Crystal, Space group, System, Theory, Remark, Surface energy [J/m2], lab value
B2 KCl, #221, "(110) facet, film thickness 13.6 Å", PBE+D4, doubtful: it includes the strain energy of another functional's geometry, 0.3, KCl (Fm-3m): mean surface energy = 0.11 J/m² (298 K)
alpha-Th, -, "(110) facet, film thickness 10.5 Å", r2SCAN, -, 1.4, -
orthorhombic Ni2Ge, #62, "(010) facet, film thickness 3.8 Å", PET-OMat-S (machine-learned potential), -, 1.5, -
monoclinic MoReNi4, #12, "(100) facet, film thickness 15.3 Å", PET-OMat-S (machine-learned potential), -, 2.4, -
tetragonal SnSiO4, #82, "(100) facet, film thickness 5.3 Å", PBE+D3(BJ), doubtful: it includes the strain energy of another functional's geometry, 0.7, -
rhombohedral CoCu, #166, "(11-20) facet, film thickness 6.2 Å", SevenNet-0 (machine-learned potential), -, 1.9, -
CsCl-type TaMo, -, "(110) facet, film thickness 18.1 Å", PBEsol, -, 3.0, -
GaBNP, R3m, "(11-20) surface, 9.6 Å film", PBE+D4, doubtful: it includes the strain energy of another functional's geometry, 1.6, -
monoclinic Li2GaAlO4, #12, "(010) facet, film thickness 5.7 Å", r2SCAN+rVV10, doubtful: it includes the strain energy of another functional's geometry, 2.1, -
hexagonal WN, #194, "(10-10) facet, film thickness 7.3 Å", PET-MAD-S 1.6 (machine-learned potential), -, 1.0, -
Ta, Im-3m, "(110) surface, 13.9 Å film", LDA, doubtful: it includes the strain energy of another functional's geometry, 2.7, Ta (Im-3m): mean surface energy = 2.5 J/m² (solid at melting point)
rock-salt TiN, -, "(110) facet, film thickness 9.0 Å", PBEsol, doubtful: it includes the strain energy of another functional's geometry, 2.9, -